Calculated properties

crystal	space group	case	method	surface energy [J/m²]
NiCu2Zn	P4/mmm	(221) surface, no spin	DFT-r2SCAN	1.9
SeTe$_{2}$(0001) slab	P6$_{3}$mc, hexagonal	-	r2SCAN+rVV10	0.2
CaCu5-type Cu$_{5}$Sr(21$\bar{3}$0) slab	-	-	DFT-r2SCAN	1.1
Se$_{2}$TeZn$_{3}$(01$\bar{1}$4) slab	P3m1, trigonal	-	r2SCAN+rVV10	0.5
CdPtSc(30$\bar{3}$1) slab	P$\bar{6}$2m, hexagonal	-	DFT-r2SCAN	1.2
PtBiSb	P213	(100) surface	DFT-r2SCAN	0.7
P$_{2}$S$_{8}$Zn$_{3}$(2 0 $\bar{1}$) slab	C2, monoclinic	-	DFT-r2SCAN	0.2
Ba24Sn7RuO40	C2	(001) surface	DFT-r2SCAN	0.7
Ga$_{15}$SbSe$_{32}$Te$_{8}$(1 0 1) slab	I$\bar{4}$, tetragonal	-	DFT-r2SCAN	0.3
Al$_{3}$Fe$_{8}$(10$\bar{1}$7) slab	R$\bar{3}$m, rhombohedral	-	DFT-r2SCAN	2.2
GeSb3S6	Cmc21	(111) surface	r2SCAN+rVV10	0.4
Nb$_{4}$SiTe$_{4}$(1 3 0) slab	Pbam, orthorhombic	-	r2SCAN+rVV10	0.2